DFT results

hybrid DFT (HSE06) predicts that an O vacancy in amorphous InGaZnO4 (cooled at 270 K/ps) (168-atom sample no. 8, Fermi level at the conduction band minimum, against ½O2) (remark: a learned potential made the glass; not checked against measurements; corrected for the glass's own relaxation) has a formation energy at the most stable site (charge +2) of 2.44 eV.
DD-r2SCAN gives interstitial Cu diffusion in sinoite (disilicon dinitride oxide) (path: the lowest for long-range travel along one line, charge +1) (remark: not checked against measurements) a lowest principal value of the saddle's elastic dipole less the ground state's orientation average (positive if it expands the crystal) of 3.6 eV, a middle principal value of the saddle's elastic dipole less the ground state's orientation average (positive if it expands the crystal) of 4.4 eV and a highest principal value of the saddle's elastic dipole less the ground state's orientation average (positive if it expands the crystal) of 9.0 eV.
transition-state theory on r2SCAN+rVV10 gives the reaction Mo(cht)(CO)3 → Mo(cht)(CO)2* + CO (Mo(cht)(CO)3 = tricarbonyl(cycloheptatriene)molybdenum) at a full inhibitor layer of acetylacetone (enol) (bound by Hacac + OH* → C5H7O2* + H2O; 3.6 per nm²), less one molecule per cell, on a-Al2O3 slab with 7.2 surface OH per nm² (10 Pa gas pressure, 1.11 nm² cell) (remark: not checked against measurements; a lower path may exist; an unconfirmed saddle; one patch of a glass that a learned potential made; the slab has a lower form; with estimated vibrations) a log10 of the net rate per site in s⁻¹, ignoring competing reactions (150 °C) of -27.0, a log10 of the net rate per site in s⁻¹, ignoring competing reactions (250 °C) of -22.2 and a log10 of the net rate per site in s⁻¹, ignoring competing reactions (350 °C) of -19.0.
DFT (PBEsol) gives Co in P63/mmc (under a constant hydrostatic pressure of 8 GPa, in tension along [2-1-10], other stresses relaxed, stress and strain counted from the hydrostatic state) a transverse strain (along [0001], at 10% tensile strain) of -2.0 %.